Computed values

14H-SiC was studied in r²SCAN (remark: signs depend on the cell's orientation), where its ions' part of the Pockels coefficient (r13) equals -0.25 pm/V and its ions' part of the Pockels coefficient (r51) equals -0.24 pm/V.